Computed values

formula & symmetry & case & lab value & method & remark & result \\
\hline
CuIn$_4$AuSn$_4$ & C2 & (001) biaxial strain, ε = +1.5% & - & GGA-PBEsol & - & mean in-plane normal stress in the tension-positive convention 1.332 GPa \\
Y$_3$Sc$_3$InN$_7$ & R3m & (0001) biaxial strain, ε = +1.5% & - & GGA-PBEsol & - & V/N 13 Å³ per atom \\
MnCdTe$_2$ & R3m & - & - & WC & not the ground state & net spin moment 1.2 μB per atom \\
L12 Fe$_3$Pt & - & (001) biaxial strain, ε = -1% & - & EAM (force field) & - & lowest optical phonon frequency at Γ (imaginary shown as negative) 141.9 1/cm \\
rutile-type MnF$_2$ & - & same cell size and shape as FeF$_2$ & unstrained MnF2 (rutile, P42/mnm): ordered moment 4.98 μB (for Mn, extrapolated to 0 K) & GGA-PBE & - & largest local spin magnetic moment μ$_{spin}$ 4.417 Bohr magnetons \\
Ba$_2$AlNbO$_6$ & Fm-3m & - & - & SevenNet-0 (machine-learned potential) & - & bulk modulus 153 GPa \\
CoPtCu6 & P-6m2 & - & - & LDA & - & mean density of states in a window of roughly ±0.2 eV centred on E$_F$ 0.840 states/eV per atom; spin polarisation of the electronic states near the Fermi level -63.66 %; largest local spin magnetic moment μ$_{spin}$ 1.447 Bohr magnetons \\
SrTiO$_3$ & Amm2 & (010) biaxial strain, ε = +1% & - & rigid-ion Morse (force field) & doubtful & strain-induced change in total energy 2.609 meV atom⁻¹; mean in-plane normal stress in the tension-positive convention 3.410 GPa \\